Formula	Space group	System	Method	Remark	Result
Ba₄Zn₃Al	Pmm2	sheared by +2.25% between the [100] and [001] axes	r²SCAN	-	average DOS within approximately ±0.2 eV of the Fermi level 0.707 states/eV per atom; strain energy 0.321 meV atom⁻¹; σ_shear 0.157 GPa
NbRu₄Ge₃	Pmmm	-	AM05	doubtful: it includes the strain energy of another functional's geometry	formation enthalpy -0.27 eV atom⁻¹
CsScCdCl₆	P312	-	HSE	doubtful	average electron effective mass 1.31 m_e
TaPb₂	Fddd	-	r²SCAN	-	average volume per atom 24.2 A^3/atom
SnWO₅	C2	ε_[010] = +1%, uniaxial	GW (G0W0@HSE06)	-	calculated minimum direct band gap 4.583 eV
CuAuBi₂Te₆	Cm	+2.4% strain along [001], no Poisson relaxation	HISS+SOC	doubtful: the gap is so narrow that the bands may be crossed or inverted	calculated minimum direct band gap 0.138 eV
InB₃N₃P	Imm2	-	rev-vdW-DF2	-	average volume per atom 13.4 A^3/atom
NaScTe₂	R3̄m	-	GAM	-	E_onset (α = 10 μm⁻¹) 1.453 eV; reflectance at 589 nm 36.74 %; RI at 589 nm 3.282; extinction coefficient at 589 nm 1.555; RI at 193 nm 1.508; extinction coefficient at 193 nm 1.548